Simulation summary

Task: estimate the LAK ΔSCF on r²SCAN geometries result for a Zn atom (neighbours O at 1.96 and 1.97 Å; H at 1.64 Å; nearest metal Zn at 2.73 Å; 1.47 Å from the defect) at an O vacancy with one H 2.3 Å away (charge -1; as H on metal; the missing O was bonded to 1 In and 2 Zn; the metals nearest to the vacant site are Zn at 1.5 Å, Zn at 1.6 Å, In at 1.8 Å, In at 3.0 Å and In at 3.7 Å) in amorphous In-Zn oxide (In:Zn = 5:1) (remark: not checked against measurements; a learned potential made the glass; it may ionize in a larger cell; metals trap two of the electrons, and in HSE06 such forms are almost never as stable as charge +1; without the cell's charged background, about 0.2 eV higher per unit of positive charge).
Answer: Zn 2p chemical shift in binding energy, referenced to the average of all Zn sites in the defect-free film -0.02 eV

Q: What does r²SCAN+rVV10 give for polar Pca2₁ HfO$_2$ with cation-site Al and anion-site H fractions of 3.12% and 1.56% respectively (fully relaxed Hf$_{31}$AlO$_{63}$H supercell, one special quasi-random structure)?
A: The Born effective charge Z* of Al (average) is 3.41 e, the Born effective charge Z* of Hf (average) is 5.18 e, the Born effective charge Z* of O (average) is -2.59 e and the Born effective charge Z* of H (average) is -0.88 e.

Task: estimate the r²SCAN ΔSCF on r²SCAN+rVV10 geometries result for a C atom (bonded to 3 H and Al; one of 2 alike) of intact adsorbed AlMe2(OiPr) on clean GaAs(110) surface (coverage 0.74 × 10¹⁴ cm⁻²) (remark: its lab check passed, but had no case like this).
Answer: C 1s binding energy (referenced to the vacuum level of the adsorbate-free surface, calibrated to one measured line) 288.22 eV

Q: What does PBEsol ΔSCF on HSE06+D3(BJ) geometries give for an O atom (bonded to 1 H at 0.96 Å and 2 Hf at 2.10 to 2.16 Å; bonded to the added H; 1.1 Å into the amorphous HfO2 from the interface) at Cl on S's site with added H (charge 0; spin moment 2 μB; 0.5 Å into the monolayer MoS2 from the interface) in a stack of amorphous HfO2 on monolayer MoS2 (remark: atoms' shifts narrowly missed their lab check; one small model of the interface; the mean of any spin-split line)?
A: The ΔE$_B$(O 1s) relative to the same atom in the defect-free system is 2.43 eV.

Q: What does ωB97M-V/SMD//B3LYP-D4 give for the aqueous cleavage of the Si-Ge bond of Si(OH)2-Ge on an edge of a ten-atom cage cut from silicon and capped with H, as on a (100) face, with Si elsewhere (a cluster model of SiGe) by water (extra explicit H2O: 3, medium: pure water, mechanism: associative) (remark: this method missed its lab check; the change with temperature is unreliable; ωB97M-V's barriers for Ge and SiGe are far above those from measured etch rates)?
A: The Gibbs free energy barrier at 80 °C (largest rise from the reactants or any preceding minimum) is 57.6 kJ/mol, the log10 of the per-bond transition state theory rate in s⁻¹ at 80 °C in pure H2O is 4.3, the Gibbs free energy barrier at 160 °C (largest rise from the reactants or any preceding minimum) is 71.5 kJ/mol and the log10 of the per-bond transition state theory rate in s⁻¹ at 160 °C in pure H2O is 4.3.

Q: What does r²SCAN+rVV10 give for a surface Al atom (bonded to H and 3 N; 0.1 Å above the adsorbate-free surface's top heavy atom; one of 2 alike) beside reacted Si2H6 (split into H4Si2 (on N) and 2 × H (on Al)) on clean AlN(10$\bar{1}$0) surface (coverage 1.08 × 10¹⁴ cm⁻²) (remark: other products may be lower)?
A: The Al-H bond distance is 1.60 angstrom, the minimum Al–N bond length is 1.88 angstrom and the maximum Al–N bond length is 1.98 angstrom.

Q: What does a collision-limit estimate on r²SCAN-D4//PBE0-D3(BJ) give for the gas-phase reaction AlF3(py) → AlF3 + pyridine (py: pyridine) (remark: not checked against measurements)?
A: The maximum possible log10 k∞ at 200 °C, k∞ in s⁻¹ is -2.1 and the maximum possible log10 k∞ at 300 °C, k∞ in s⁻¹ is 1.4.

Task: estimate the r²SCAN ΔSCF on r²SCAN+rVV10 geometries result for a surface Hf atom (bonded to 6 O, and to Br of the adsorbate; 1.9 Å below the adsorbate-free surface's top heavy atom) beside intact adsorbed Br2 on HfO$_2$($\bar{1}$11) (monoclinic, hydroxylated, 2.3 terminal OH nm⁻² + 2.3 bridging OH nm⁻²) (coverage 0.76 × 10¹⁴ cm⁻²) (remark: its lab check passed, but had no case like this; less sure for a transition metal in a compound).
Answer: E$_B$(Hf 4f7/2) − E$_B$(substrate Hf 4f7/2) 0.16 eV, Hf 4f7/2 BE shift from the substrate line (initial-state part only) 0.13 eV and Hf 4f7/2 core-level shift from the substrate line (final-state part only) 0.03 eV

Q: What does r²SCAN+rVV10 give for a single molybdenum adatom at the B-type step edge, with its triangular microfacet, on magnesium (0001) (remark: the adatom is metastable, as it's lower once it enters or rearranges the surface; functionals disagree on its spin)?
A: The d(Mg)_min at the bottom of the step is 2.84 angstrom and the magnitude of the Hirshfeld spin moment at the step's foot is 4.16 μB.

Task: estimate the r²SCAN+rVV10 result for aniline adsorbed on Ge(100)-(2×1), with one SH and one H on each dimer, and every SH on the same side of the row (molecularly adsorbed at 0.78 per nm²).
Answer: Q$_{Bader}$(adsorbate), net 0.01 e and VL shift upon adsorption -0.10 eV

Q: What does r²SCAN ΔSCF give for an O atom (neighbours Ga at 1.80 Å (which has 4 O), Ga at 1.81 Å (4 O), Ga at 2.03 Å (6 O)) in amorphous In-Ga-Zn oxide (In:Ga:Zn = 1:4:1) (defect-free, quenched sample 6) (remark: not checked against measurements; a learned potential made the glass)?
A: The O 1s chemical shift in binding energy, referenced to the average of all O sites in the defect-free film is -0.15 eV.

Task: estimate the optB88-vdW//rev-vdW-DF2 result for the elementary step Ta(CH$_3$)$_3$Cl$_2$* → Ta(CH$_3$)$_3$Cl* + Cl* on TaSi$_2$(10$\bar{1}$2) (Si termination) with N(CH$_3$)$_2$ pre-adsorbed at 3.9 per nm² (cell cross-section 1.53 nm^2) (remark: the same calculation in rev-vdW-DF2 missed its lab check on clean surfaces' barriers; it binds differently on the clean surface).
Answer: change in transition-state energy from the clean surface, with both energies relative to the gas 1.55 eV

Q: What does PBEsol ΔSCF on r²SCAN+rVV10 geometries give for an O atom (bonded to C) of intact adsorbed CO on clean GaN(10$\bar{1}$0) surface (coverage 1.01 × 10¹⁴ cm⁻²) (remark: its lab check passed, but had no case like this)?
A: The O 1s binding energy (referenced to the vacuum level of the adsorbate-free surface, calibrated to one measured line) is 536.09 eV.

Q: What does HSE06 give for Li on Zn's site next to Na on Zn's site in wurtzite ZnO (space group P63mc) (charge -1, spin 1/2, about C1 symmetry, nucleus: Li with 4 O at 1.92 to 2.04 Å, part of the defect, 2.04 Å from the atom with the most spin)?
A: The ⁷Li principal hyperfine coupling constant of smallest magnitude is 2.09 MHz, the intermediate-magnitude principal value of the ⁷Li hyperfine tensor is -5.62 MHz and the largest-magnitude principal value of the ⁷Li hyperfine tensor is -6.60 MHz.

Q: What does HSE06 ΔSCF on r²SCAN geometries give for substitutional Y on the Zr site paired with substitutional Ga on the Zr site (Y$_{Zr}$–Ga$_{Zr}$) in baddeleyite (zirconium oxide) (charge -2, atom: O with 1 Ga at 1.91 Å, 1 Zr at 2.08 Å and 1 Y at 2.22 Å, 1.9 Å from the defect) (remark: such values missed their lab check)?
A: The ΔE$_B$(O 1s) relative to the same site in the perfect lattice is -0.79 eV and the O 1s core-level shift with respect to the site-averaged pristine bulk value is -1.04 eV.

Task: estimate the HSE06 result for V_Ga near the SiO$_2$/GaN interface on the polar faces of GaN (3.9 Å into the GaN from interface 2 (N-face (000$\bar{1}$) GaN against SiO$_2$), site bonded to 4 N) (remark: one site in one model; not converged with the cell's size; an unsure charge correction; this method missed its lab check; includes rebonding).
Answer: defect transition level above the valence band of GaN for charge -2 → -3, without lattice relaxation after the transition 2.95 eV, ionic relaxation energy in charge state -3 after a vertical transition from charge state -2 0.88 eV, defect transition level above the valence band of GaN for charge -3 → -2, without lattice relaxation after the transition 1.56 eV, ionic relaxation energy in charge state -2 after a vertical transition from charge state -3 0.51 eV and ΔQ = (Σ m$_i$ ΔR_i²)^½ between charge states -2 and -3 8.4 amu^½ Å

Q: What does HISS give for interstitial carbon close to the interface of Al$_2$O$_3$ with the (0001) face of 4H-SiC (4.0 Å into the amorphous Al2O3 from interface 2, the C face, (000-1), of 4H-SiC against Al2O3, bonded to 1 Al + 2 O at charge +2, bonded to 5 Al at charge -4, Fermi level at the VBM of 4H-SiC, against graphite) (remark: one site in one model; includes a wider rearrangement of the stack; not checked against measurements)?
A: The formation energy of the 0 charge state is 3.16 eV.

Q: What does r²SCAN+rVV10 give for a surface O atom (bonded to Si, and to Zr of the adsorbate; 0.2 Å below the adsorbate-free surface's top heavy atom; one of 3 alike) beside the adsorbed product of the step O-H* + (O)2Zr(NMe2)2* → (O)3Zr(NMe2)* + HNMe2 (earlier: Zr(NMe2)4 binds at O-H and loses NMe2 as HNMe2, then the grafted group loses NMe2 as HNMe2 to another O-H) on amorphous SiO2 with 4.1 OH per nm² (coverage 0.69 per nm²) (remark: one small patch, and a learned potential made the glass; the surface is metastable, as it has a lower form; the product may have lower forms)?
A: The O-Si bond distance is 1.59 angstrom and the bond length between surface O and adsorbate Zr is 2.09 angstrom.

Q: What does r²SCAN-D4//ωB97X-D3(BJ) give for the gas-phase dissociative ionization e⁻ + SeMePh → SeMe + Ph⁺ + 2 e⁻ (remark: not checked against measurements)?
A: The thermochemical reaction threshold ΔE(0 K) is 11.22 eV.

Task: estimate the r²SCAN+rVV10//rev-vdW-DF2 result for the reaction MoI4* + SiH3* → MoI3* + SiH3I* on Si-terminated Mo5Si3(110) (remark: the same calculation in rev-vdW-DF2 missed its lab check; only an estimate, as no saddle converged).
Answer: activation energy relative to the separately adsorbed reactants 0.91 eV

Task: estimate the optB86b-vdW on r²SCAN geometries result for vacancy-mediated Bi diffusion in zirconium monocarbide (ZrC) (space group Fm$\bar{3}$m, cubic) (C-substitutional, in a pair with V_C, rich limits at Δμ$_i$ = 0 or zero vacancy formation energy, whichever is reached first, without other compounds) (remark: the same calculation in r2SCAN missed its lab check; diffusion in real samples may be far faster).
Answer: E$_a$ for diffusion, equilibrium c$_v$, Zr-rich 3.40 eV and E$_a$ for diffusion, equilibrium c$_v$, C-rich 4.59 eV

Task: estimate the HSE06 result for an O vacancy near the interface of Al-doped HfO$_2$/SiO$_2$ on Si(001) (0.8 Å into the amorphous SiO2 from interface 2, the first interface of SiO2 with HfO2, total charge +1, reaction: among the atoms of Si-H-Si, a step that breaks Si-H, O-Si and Hf-O and forms Si-Si, O-Hf, O-Hf, O-H, O-Hf and O-Al) (remark: one path at one site in one model; an end point may not be fully relaxed; may include a change elsewhere in the stack; the products have a lower arrangement; the start differs between HSE06 and r2SCAN; not checked against measurements).
Answer: energy change of the reaction (products minus reactants) 1.32 eV

Q: What does harmonic transition-state theory on rev-vdW-DF2 give for C$_2$H$_2$(ads) → CHC(ads) + H(ads) over Si-precovered (14.4 per nm²) Ru/Si-terminated RuSi(110) of the CsCl type (cell cross-section 0.97 nm^2) (remark: this method missed its lab check on clean surfaces' barriers; an adsorbed state may be short-lived; the surface itself rearranges; the barrier may be too high, as the path starts above the reactants' lowest state; the barrier may be too low, as DFT didn't follow the whole path)?
A: The common logarithm of the rate constant of the back reaction in s⁻¹ per site, at 300 °C and unit coverages is 4.1.

Q: What does r2SCAN give for Zn impurity in tantalum heminitride (Ta$_2$N) (space group P$\bar{3}$1m, trigonal) (chemical potentials bounded by the elemental phases or spontaneous vacancy formation, competing compounds not considered) (remark: not checked against measurements)?
A: The activation energy for interstitial diffusion at equilibrium under Ta-rich conditions, referenced to the most stable site is 4.72 eV and the activation energy for interstitial diffusion at equilibrium under N-rich conditions, referenced to the most stable site is 6.26 eV.

Task: estimate the ωB97M-V/SMD//B3LYP-D4 result for the aqueous cleavage of the Si-O bond of Si(CH=CH2)(CH3)2-OSiH3 (a cluster model of a silylated oxide or low-k film) by water (3 further explicit waters, in pure water, direct path with no adduct) (remark: this method missed its lab check).
Answer: Gibbs free energy barrier at 25 °C (largest rise from the reactants or any preceding minimum) 137.4 kJ/mol and log10 of the per-bond transition state theory rate in s⁻¹ at 25 °C in pure H2O -11.3

Task: estimate the DD-r²SCAN result for substitutional N on the S site (N$_{S}$) in sphalerite (zinc(II) sulfide) (μ$_{tot}$(q = +2) = 1 μB, μ$_{tot}$(q = +1) = 0 μB) (remark: it has rearranged away from the named sites; such values missed their lab check).
Answer: 1D effective phonon energy ħΩ, charge +2, +2/+1 CCD 14 meV, E$_{rel}$ (q = +1, from the q = +2 geometry) 1.05 eV, Huang–Rhys factor S for relaxation in charge state +1 from the geometry of charge state +2 41, 1D effective phonon energy ħΩ, charge +1, +2/+1 CCD 25 meV and photoluminescence linewidth at 0 K for recombination of a conduction-band electron with the defect in charge state +2 0.21 eV

Task: estimate the r2SCAN result for an O atom (bonded to 2 In and 1 Ga at 1.81 to 2.14 Å) in amorphous indium-gallium oxide (3:1 In:Ga) (no defects, quench #7) (remark: such values missed their lab check; a learned potential made the glass).
Answer: ¹⁷O QCC (C_Q) 4.53 MHz and quadrupolar asymmetry parameter η$_Q$ 0.56

Q: What does r²SCAN+rVV10//rev-vdW-DF2 give for the reaction Ir(CH$_2$CHCHCH$_2$)* + O* → Ir* + CH$_2$CHCH(CH$_2$)O* on Ir(100) (remark: the same calculation in rev-vdW-DF2 missed its lab check; the saddle is only one stage's, and another may be higher; DFT didn't follow the whole path)?
A: The activation energy relative to the separately adsorbed reactants is 1.79 eV.

Q: What does r²SCAN+rVV10 give for tetragonal P42/nmc HfO$_2$ with Mg and Mo substituting 6.25% and 6.25% of the cations, respectively (fully relaxed Hf$_{28}$Mg$_2$Mo$_2$O$_{64}$ supercell, one special quasi-random structure) (remark: the tetragonal cell is distorted, and is tetragonal only on average)?
A: The CN_eff(Mg) is 5.9, the average length of bonds to Mg is 2.150 angstrom, the CN_eff(Hf) is 6.7, the average length of bonds to Hf is 2.132 angstrom, the CN_eff(Mo) is 4.5 and the average length of bonds to Mo is 1.839 angstrom.

Task: estimate the optB88-vdW//rev-vdW-DF2 result for the reaction MoOCl4* → MoOCl3* + Cl* on Si-terminated tetragonal MoSi2(112) precovered with 6.5 CH3 per nm² (1.24 nm² cell) (remark: the same calculation in rev-vdW-DF2 missed its lab check on clean surfaces' barriers; the layer has a lower arrangement that the search missed; the barrier may be too high, as the path starts above the reactants' lowest state; the surface itself rearranges; the layer rearranges into a higher form than its reference, and a lower one may exist; may include a further rebuilding of the surface; any barrier to entering the layer is left out).
Answer: transition-state energy referenced to the vapour-phase reactant -1.07 eV

Task: estimate the r2SCAN result for GaP (F-43m) with Te on 6.25% of the P sites (1.5×10²¹ cm⁻³) (periodic array of neutral dopants, at the undoped r2SCAN lattice, no spin-orbit coupling) (remark: the same calculation in HSE06 missed its lab check).
Answer: theoretical doping-induced change in the separation of the host-like conduction and valence band edges -0.100 eV

Task: estimate the binary-encounter-Bethe (BEB) theory on G0W0 levels//ωB97X-D3(BJ) result for gaseous Ga(MeCp)Me2 (name: dimethyl(methylcyclopentadienyl)gallium) (remark: not checked against measurements).
Answer: electron-impact ionisation rate coefficient for Maxwellian electrons at kT = 2 eV 1e-15 m³/s, electron-impact ionisation rate coefficient for Maxwellian electrons at kT = 3 eV 6.8e-15 m³/s, electron-impact ionisation rate coefficient for Maxwellian electrons at kT = 5 eV 3.9e-14 m³/s and electron-impact ionisation rate coefficient for Maxwellian electrons at kT = 10 eV 1.9e-13 m³/s